DFT results

According to RPBE on rescaled r2SCAN geometries, a free-standing 0.76 nm thick (110) film of Cu (Fm-3m) (6 atomic layers, with 5.5 F atoms/nm² adsorbed in an ordered layer on the top face) has a N(EF) per atom of the conductor of 0.347 states/(eV atom).

At the DFT (PBEsol) level, randomly placed Pd vacancies in hexagonal Pd2Si (palladium silicide) (P-62m) (3.2 per 100 lattice sites, or 5% of the Pd sites) shows a Fermi-level DOS per atom of 0.20 states/(eV atom).

At the r2SCAN on PBEsol geometries level, randomly placed Ir atoms on Si sites in IrSi (Pnma) (6.0 per 100 lattice sites, or 12% of the Si sites) (remark: a cell changed shape, which a film might not allow) shows a Fermi-level DOS per atom of 0.40 states/(eV atom).

At the PBEsol on rescaled r2SCAN geometries level, a free-standing 1.76 nm thick (111) film of cubic Rh (rhodium) (Fm-3m) (8 atomic layers, with 8 F atoms/nm² adsorbed in an ordered layer on the top face) shows a N(EF) per atom of the conductor of 1.37 states/(eV atom).

At the PBEsol on rescaled r2SCAN geometries level, a free-standing 3 nm thick (101) film of tetragonal CuAl2 (copper dialuminide) (I4/mcm) (48 atomic layers, both faces Al-terminated and cut 0.34 Å above the next Cu layer) shows a Fermi-level DOS per atom of 0.332 states/(eV atom).

At the PBEsol on rescaled r2SCAN geometries level, a free-standing 1.36 nm thick (110) film of tetragonal MoSi2 (molybdenum disilicide) (I4/mmm) (6 atomic layers) shows a Fermi-level DOS per atom of 0.342 states/(eV atom).

According to r2SCAN on rescaled PBEsol geometries, a free-standing 1 nm thick (111) film of cubic Co (cobalt) (Fm-3m) (5 atomic layers) (remark: a lower magnetic state may have been missed) has a Fermi-level DOS per atom of 0.669 states/(eV atom).

At the LDA on PBEsol geometries level, antisite disorder in ZrAl (Cmcm) (long-range order parameter 0.75, where 1 is ordered and 0 random) (remark: a cell changed shape, which a film might not allow) shows a Fermi-level DOS per atom of 0.75 states/(eV atom) and an E − E_perfect per atom of 0.109 eV/atom.